First-principles data

We ran HSE06 on the (11-20) surface plane of rhombohedral MgNi2In4 (#166) (t_film = 10.7 Å) and found that its calculated VBM–CBM gap is 0.00 eV. When orthorhombic Cs2AgAuCl2F4 (#69) is calculated with r2SCAN (remark: doubtful: the cell and its end members may not have kept one structure), the enthalpy of mixing ΔH_mix from the I4/mmm end members Cs2AgAuF6 and Cs2AgAuCl6 is 42.48 meV per atom. We ran HISS on tetragonal La2InGe2 (#127) and found that its DOS near E_F (about ±0.4 eV) is 0.368 states/eV per atom. When the (1 1 0) surface plane of tetragonal TiW4 (#87) (t_film = 19.9 Å) is calculated with r2SCAN, the surface formation energy is 4.00 J m⁻². We ran OFR2 on the Ge_C defect in tetragonal YbNi2B2C (#139) (1-in-5 replacement) and found that its DOS near E_F (about ±0.4 eV) is 0.356 states/eV per atom. When the (1 1 0) surface plane of tetragonal Ag3CuAl2 (#99) (t_film = 10.7 Å) is calculated with HSEsol, the DOS near E_F (about ±0.2 eV) is 0.259 states/eV per atom. We ran r2SCAN on the Bi_Sn defect in hexagonal YRh3Sn2 (#183) (1-in-12 replacement) and found that its length of lattice vector a is 5.688 Å, its c-axis lattice parameter is 4.234 Å, its avg. dopant–NN distance (6 neighbors) is 2.708 Å and its atomic volume change ΔΩ/Ω_0 is 0.643 %. When the neutral V_Pd defect (site 1 of 4) in tetragonal MoPd9Ag2 (#123) (cell size N_atoms = 24) is calculated with HSE06, the DOS near E_F (about ±0.4 eV) is 0.565 states/eV per atom. When low-cristobalite AlPO4 is calculated with HSE06@PBE, the calculated E_g^dir is 7.491 eV. When the In_Nb defect in monoclinic NbTe4 (#15) (1-in-6 replacement) is calculated with r2SCAN, the calculated occupied-unoccupied gap is 0.000 eV. We ran BEEF-vdW on the (0 0 1) surface plane of monoclinic Ta10W (#12) (t_film = 12.3 Å) and found that its work function φ is 4.17 eV. When the neutral V_Pd defect (12-fold site) in monoclinic SrPd3P (#12) (pure-element reservoirs, 30-atom supercell) is calculated with PBEsol, the E_f is 1.50 eV. We ran HSE06 on the (0 1 0) surface plane of monoclinic Cs4IrO4 (#12) (t_film = 6.7 Å) and found that its largest local spin magnetic moment μ_spin is 1.694 μB. We ran LDA on the (1 0 1) surface plane of tetragonal Hf5Ru4Co (#123) (t_film = 12.5 Å) and found that its DOS near E_F (about ±0.2 eV) is 0.565 states/eV per atom. When the (110) surface of MoRu2Ni2 (I4mm) (7.4 Å film) is calculated with PBEsol, the work function φ is 4.86 eV. We ran r2SCAN on a neutral Hf vacancy in HfZrCS (P-3m1) (32-atom cell) and found that its DOS near E_F (about ±0.4 eV) is 0.248 states/eV per atom.